First-principles data

[PBEsol] Y3V2N6 [I4/mmm, No. 139]: net magnetic moment μ = 0.00 μB per atom
[r2SCAN] SrS3 (strontium trisulfide) [Pmmn, No. 59]: E_f = -1.08 eV/atom